Computed values

With DFT (r2SCAN), we obtain for MnNi2Pt (space group P4/mmm) a r2SCAN-calculated anisotropy field Ba of -1.3 T, a hardness parameter κ calculated with r2SCAN of 0.00, a magnetic energy product limit calculated with r²SCAN of 0 kJ/m³ and a magnetization μ_0M (r2SCAN) of 1.26 T.